First-principles data

[BLYP] Mg2ZnSi (space group Amm2), (010)-oriented surface, 11.7 Å slab (remark: doubtful: it includes the strain energy of another functional's geometry): surface energy σ = 0.6 J/m²
[DFT (LDA)] RbAuSe (space group Cmcm), (100)-oriented surface, 13.5 Å slab (remark: doubtful: it includes the strain energy of another functional's geometry): surface energy σ = 0.2 J/m²
[DFT-PBEsol] Ta6Ru5Rh (space group C2/m), (100)-oriented surface, 12.5 Å slab: surface energy σ = 3.1 J/m²
[EAM (force field)] Fe (space group R-3m), (0001)-oriented surface, 7.7 Å slab: surface energy σ = 1.4 J/m² [measured: Fe (Im-3m): mean surface energy 1.95 J/m² (in ultra high vacuum or helium)]
[DFT-r2SCAN] Bi2SbTe (space group R-3m), (11-20) surface, 13.8 Å film (remark: doubtful: it includes the strain energy of another functional's geometry): surface energy σ = 0.2 J/m²
[SG4] ZrTaC (space group C2/m), (110)-oriented surface, 6.1 Å slab (remark: doubtful: it includes the strain energy of another functional's geometry): surface energy σ = 3.0 J/m²
[DFT-r2SCAN] Pd5Cu2Sb (space group I4/mmm), (100)-oriented surface, 8.1 Å slab: surface energy σ = 1.5 J/m²
[DFT-HSE06] SrMg2Rh (space group Cmcm), (001)-oriented surface, 16.0 Å slab (remark: doubtful: it includes the strain energy of another functional's geometry): surface energy σ = 0.7 J/m²